DFT results

When S on O's site in wurtzite ZnO (P63mc) (charge +1, spin 1/2, about C1 symmetry, nucleus: Zn with 3 O at 1.95 to 1.96 Å and 1 S at 2.27 Å, 2.27 Å from the atom with the most spin) is calculated with PBEsol on HSE06 geometries (remark: this charge is never the stable one; not fully relaxed; probably depends on the cell's size; sensitive to the k-mesh), the quadrupole coupling eQVzz/h of ⁶⁷Zn is 12.1 MHz and the net spin on the atom (in its Voronoi cell) is 0.006 electrons.